First-principles data

vapor-phase conversion of SiH(CH3)3 and SiH3N(CH3)2 into SiH(CH3)2(N(CH3)2) and SiH3CH3 via exchange of ligands
functional: ωB97M-V//ωB97X-D3(BJ)
remark: not checked against measurements
reaction enthalpy ΔHr (298 K): -6.4 kJ/mol
ΔG of reaction at 100 °C and 1 bar: -5.6 kJ/mol
ΔG of reaction at 200 °C and 1 bar: -5.0 kJ/mol
ΔG of reaction at 300 °C and 1 bar: -4.3 kJ/mol
ΔG of reaction at 400 °C and 1 bar: -3.5 kJ/mol

vapor-phase ligand metathesis of SiH3N(CH3)2 with SnCl4 giving SiH2ClN(CH3)2 and SnHCl3
functional: ωB97M-V//ωB97X-D3(BJ)
remark: not checked against measurements
reaction enthalpy ΔHr (298 K): -46.8 kJ/mol
ΔG of reaction at 100 °C and 1 bar: -49.1 kJ/mol
ΔG of reaction at 200 °C and 1 bar: -49.7 kJ/mol
ΔG of reaction at 300 °C and 1 bar: -50.2 kJ/mol
ΔG of reaction at 400 °C and 1 bar: -50.8 kJ/mol